Ni$_{2}$Ce (space group Fd-3m), gadolinium at the cerium position, 1 in 8 | PBEsol+SOC | DOS within ~0.4 eV of E$_{F}$ 2.001 states/eV per atom | net magnetic moment of the simulation cell (spin only) 6.633 μB | largest local magnetic moment (spin contribution) 6.733 μB | largest absolute orbital contribution to an atom's magnetic moment 0.047 μB
calcium orthovanadate (Ca$_{3}$V$_{2}$O$_{8}$) (space group C2/m), tantalum at the vanadium position, 1 in 8 | DD-RSH-CAM | computed maximum gap around the Fermi energy 6.977 eV | computed ε(lowest unoccupied) − ε(highest occupied) 6.977 eV [experiment: undoped Ca3V2O8 (R3c): optical gap 3.5 eV (fundamental absorption boundary, optical absorption)]
Mo$_{3}$TaTi$_{2}$ (space group P4mm) | PBEsol | volume 15.8 Å3/atom
InZn$_{3}$Y$_{4}$ (space group R-3m), mercury at the indium position, 1 in 4 | r²SCAN | length of lattice vector a 5.106 Å | lattice parameter c 25.09 Å | average distance from the impurity site to the 14 nearest atoms 3.365 Å | volumetric strain based on volume per atom -0.294 %
TiLaSb$_{2}$ (space group P4/nmm), (100)-oriented surface, 12.7 Å film | r²SCAN | electron work function 3.71 eV
Sr2Zn4InAl3 (space group P-4m2), neutral Al vacancy (4-fold site), 30-atom cell | r²SCAN | mean outward relaxation of the nearest neighbours around the defect 0.094 Å | maximum host-atom displacement 0.137 Å
Y2OBr2 (space group C2/m) | HISS+SOC | computed bandgap 0.46 eV
CoIrSr$_{2}$Si$_{2}$ (space group P-4m2), ruthenium at the iridium position, 1 in 4 | HSE06 | DOS within ~0.4 eV of E$_{F}$ 0.430 states/eV per atom
Y2Pd2In (space group P4/mbm), (100) surface, 15.3 Å film | optB86b-vdW (remark: doubtful: it includes the strain energy of another functional's geometry) | E$_{surf}$ 1.53 J/m^2
Pd$_{2}$B (space group Pnnm), (010)-oriented surface, 5.1 Å film | HSE06 (remark: doubtful: it includes the strain energy of another functional's geometry) | E$_{surf}$ 1.70 J/m^2
Cd4Hg2SeTe5 (space group P3m1), neutral Te-on-Hg antisite (next to 1 Se and 3 Te), 36-atom cell, from the pure elements | PET-MAD-S 1.6 (machine-learned potential) | E$_{form}$ 1.75 eV
Hf5ZrC3N3 (space group P3m1), neutral Hf vacancy (site 5 of 5), 36-atom cell | HSE06 | DOS within ~0.4 eV of E$_{F}$ 0.131 states/eV per atom
aluminum arsenide (AlAs), lithium at the aluminum position, 1 in 16 | LDA (remark: doubtful: it includes the strain energy of another functional's geometry) | substitution energy E$_{sub}$ 1.99 eV
zinc telluride (ZnTe) (space group Pmmn), (010)-oriented surface, 6.6 Å film | r²SCAN | E$_{surf}$ 0.18 J/m^2 [experiment: ZnTe (F-43m): surface energy 0.56 J/m² ((110) face, fracture energy, fracture experiments)]
Al$_{5}$P$_{2}$AsSb$_{2}$ (space group R3m) | MACE-MPA-0 (machine-learned potential) (remark: without LO-TO splitting) | highest-frequency Γ mode without LO–TO splitting 422 1/cm
CaC$_{2}$N$_{2}$S$_{2}$ (space group C2/c) | DD-PBE0 | computed maximum gap around the Fermi energy 5.601 eV | computed ε(lowest unoccupied) − ε(highest occupied) 5.601 eV